LAK on r²SCAN geometries gives a Ga atom (bonded to 5 O at 1.86 to 2.01 Å) in amorphous InGaZnO4 (defect-free, quenched sample 6) (remark: such values missed their lab check; a learned potential made the glass) a ⁷¹Ga quadrupole coupling C_Q (eQV_zz/h) of 13.1 MHz.
HSE06 on r²SCAN geometries gives a Ga atom (bonded to 4 O; 3.10 Å from the defect) at an O vacancy holding one H (charge +1; as H on metal; the missing O was bonded to 2 In and 1 Ga; nearest metals Ga at 1.7 Å, In at 2.1 Å, In at 2.8 Å, Ga at 3.1 Å and Ga at 3.2 Å) in amorphous InGaO_x (In/Ga = 1/1) (remark: such values missed their lab check; a learned potential made the glass) a ⁷¹Ga quadrupole coupling C_Q (eQV_zz/h) of 16.9 MHz.
HSE06 on r²SCAN geometries gives a Ga atom (bonded to 4 O; 2.98 Å from the defect) at an O vacancy holding one H (charge +1; as H on metal; the missing O was bonded to 2 In and 1 Ga; nearest metals Ga at 1.9 Å, In at 2.2 Å, In at 2.4 Å, Ga at 3.0 Å and Ga at 3.4 Å) in amorphous InGaO_x (In/Ga = 1/2) (remark: such values missed their lab check; a learned potential made the glass; the sign means little, as η is near 1) a ⁷¹Ga quadrupole coupling C_Q (eQV_zz/h) of -14.2 MHz.
DFT-r2SCAN gives a Ga atom (bonded to 6 O at 1.93 to 2.06 Å) in amorphous InGaO_x (In/Ga = 1/5) (defect-free, quenched sample 2) (remark: such values missed their lab check; a learned potential made the glass) a ⁷¹Ga quadrupole coupling C_Q (eQV_zz/h) of -4.3 MHz and a η_Q of 0.74.
r²SCAN with semicore states gives a Ga atom (bonded to 5 O at 1.84 to 2.14 Å) in amorphous InGaZnO_x (In/Ga/Zn molar ratio 1/1/2) (defect-free, quenched sample 3) (remark: such values missed their lab check; a learned potential made the glass) a ⁷¹Ga quadrupole coupling C_Q (eQV_zz/h) of -17.0 MHz.
HSE06 on r²SCAN geometries gives a Ga atom (bonded to 4 O; 3.83 Å from the defect) at an O vacancy holding one H (charge -1; as H on metal; the missing O was bonded to 4 In; nearest metals In at 1.9 Å, In at 2.4 Å, In at 2.7 Å, In at 2.9 Å and In at 3.5 Å) in amorphous InGaZnO_x (In/Ga/Zn molar ratio 2/1/1) (remark: such values missed their lab check; a learned potential made the glass; it may ionize in a larger cell; metals trap two of the electrons, and in HSE06 such forms are almost never as stable as charge +1) a ⁷¹Ga quadrupole coupling C_Q (eQV_zz/h) of 20.8 MHz.
DFT-r2SCAN predicts that a Ga atom (bonded to 4 O; 3.50 Å from the defect) at interstitial H (charge -1; as a hydroxyl; nearest metals Ga at 2.3 Å, Ga at 2.4 Å, Ga at 2.4 Å, Ga at 2.9 Å and Ga at 3.0 Å) in amorphous GaZnO_x (Ga/Zn = 5/1) (remark: such values missed their lab check; a learned potential made the glass; metals trap two of the electrons, and in HSE06 such forms are almost never as stable as charge +1) has a ⁷¹Ga quadrupole coupling C_Q (eQV_zz/h) of 34.0 MHz and a η_Q of 0.13.
DFT-r2SCAN predicts that a Ga atom (neighbours O at 1.83, 1.84 and 1.84 Å; H at 1.57 Å; nearest metal Ga at 3.07 Å; 1.57 Å from the defect) at an O vacancy holding two H (charge +2; as one H on metal and a hydroxyl; the missing O was bonded to 2 Ga and 1 Zn; nearest metals Ga at 1.7 Å, Zn at 1.9 Å, Ga at 2.5 Å, Ga at 3.1 Å and In at 3.5 Å) in amorphous InGaZnO_x (In/Ga/Zn molar ratio 1/3/2) (remark: such values missed their lab check; a learned potential made the glass) has a ⁷¹Ga quadrupole coupling C_Q (eQV_zz/h) of -12.2 MHz and a η_Q of 0.53.
DFT-r2SCAN predicts that a Ga atom (bonded to 4 O at 1.84 to 1.88 Å) (the lower in coupling of 2 such) in amorphous InGaZnO_x (In/Ga/Zn molar ratio 3/1/2) (defect-free, quenched sample 4) (remark: such values missed their lab check; a learned potential made the glass) has a ⁷¹Ga quadrupole coupling C_Q (eQV_zz/h) of -14.2 MHz and a η_Q of 0.57.
DFT-r2SCAN gives a Ga atom (bonded to 5 O; 3.59 Å from the defect) at an O vacancy holding one H (charge -1; as H on metal; the missing O was bonded to 2 In, 1 Ga and 1 Zn; nearest metals Zn at 1.8 Å, In at 1.8 Å, Zn at 2.5 Å, In at 2.7 Å and In at 3.5 Å) in amorphous InGaZnO_x (In/Ga/Zn molar ratio 4/1/1) (remark: such values missed their lab check; a learned potential made the glass; it may ionize in a larger cell; metals trap two of the electrons, and in HSE06 such forms are almost never as stable as charge +1) a ⁷¹Ga quadrupole coupling C_Q (eQV_zz/h) of 15.6 MHz and a η_Q of 0.48.
DFT-r2SCAN gives a Ga atom (bonded to 5 O; to 4 O without the defect; 3.47 Å from the defect) at an O vacancy (charge +2; the missing O was bonded to 3 Ga; nearest metals Ga at 2.4 Å, Ga at 2.5 Å, Ga at 2.6 Å, Ga at 3.5 Å and Ga at 3.5 Å) in amorphous Ga2O3 (remark: such values missed their lab check; a learned potential made the glass; includes a lasting rearrangement of the glass) a ⁷¹Ga quadrupole coupling C_Q (eQV_zz/h) of -35.7 MHz and a η_Q of 0.36.
DFT-r2SCAN gives a Ga atom (bonded to 4 O; 3.56 Å from the defect) at interstitial H (charge -1; as H on metal; nearest metals Zn at 1.7 Å, In at 2.0 Å, Zn at 2.4 Å, Zn at 3.1 Å and Ga at 3.3 Å) in amorphous InGaZnO_x (In/Ga/Zn molar ratio 1/1/4) (remark: such values missed their lab check; a learned potential made the glass; usually not the lowest form at this charge) a ⁷¹Ga quadrupole coupling C_Q (eQV_zz/h) of 21.7 MHz and a η_Q of 0.40.
DFT-r2SCAN predicts that a Ga atom (bonded to 4 O at 1.82 to 1.86 Å) (the lower in coupling of 2 such) in amorphous InGaO_x (In/Ga = 3/1) (defect-free, quenched sample 4) (remark: such values missed their lab check; a learned potential made the glass) has a ⁷¹Ga quadrupole coupling C_Q (eQV_zz/h) of 9.2 MHz and a η_Q of 0.54.
DFT-r2SCAN gives a Ga atom (bonded to 4 O at 1.83 to 1.86 Å) (the highest in coupling of 3 such) in amorphous InGaZnO_x (In/Ga/Zn molar ratio 2/2/1) (defect-free, quenched sample 8) (remark: such values missed their lab check; a learned potential made the glass) a ⁷¹Ga quadrupole coupling C_Q (eQV_zz/h) of 11.6 MHz and a η_Q of 0.82.
LAK on r²SCAN geometries gives a Ga atom (bonded to 4 O; 2.36 Å from the defect) at interstitial H (charge +1; as a hydroxyl; nearest metals Ga at 2.4 Å, In at 2.7 Å, Ga at 2.8 Å, In at 2.8 Å and In at 2.8 Å) in amorphous InGaZnO_x (In/Ga/Zn molar ratio 4/2/3) (remark: such values missed their lab check; a learned potential made the glass) a ⁷¹Ga quadrupole coupling C_Q (eQV_zz/h) of -18.2 MHz.
DFT-r2SCAN predicts that a Ga atom (bonded to 5 O; 2.92 Å from the defect) at interstitial H (charge -1; as H on metal; nearest metals Zn at 1.7 Å, Ga at 1.9 Å, Zn at 2.6 Å, Ga at 2.9 Å and In at 3.0 Å) in amorphous InGaZnO_x (In/Ga/Zn molar ratio 1/2/1) (remark: such values missed their lab check; a learned potential made the glass; usually not the lowest form at this charge; includes a lasting rearrangement of the glass) has a ⁷¹Ga quadrupole coupling C_Q (eQV_zz/h) of 15.3 MHz and a η_Q of 0.38.
LAK on r²SCAN geometries predicts that a Ga atom (bonded to 6 O; to 5 O without the defect; 3.97 Å from the defect) at an O vacancy (charge +2; the missing O was bonded to 1 In and 2 Ga; nearest metals Ga at 2.4 Å, In at 2.5 Å, Ga at 2.9 Å, Ga at 2.9 Å and Ga at 3.3 Å) in amorphous InGaZnO_x (In/Ga/Zn molar ratio 1/4/1) (remark: such values missed their lab check; a learned potential made the glass; the sign means little, as η is near 1) has a ⁷¹Ga quadrupole coupling C_Q (eQV_zz/h) of 11.3 MHz.
HSE06 on r²SCAN geometries gives a Ga atom (bonded to 4 O; to 5 O without the defect; 3.58 Å from the defect) at interstitial H (charge -1; as a hydroxyl; nearest metals Zn at 2.4 Å, Zn at 2.5 Å, Ga at 2.8 Å, Ga at 2.9 Å and Zn at 2.9 Å) in amorphous InGaZnO_x (In/Ga/Zn molar ratio 1/3/6) (remark: such values missed their lab check; a learned potential made the glass; it may ionize in a larger cell; metals trap two of the electrons, and in HSE06 such forms are almost never as stable as charge +1; the sign means little, as η is near 1) a ⁷¹Ga quadrupole coupling C_Q (eQV_zz/h) of 25.2 MHz.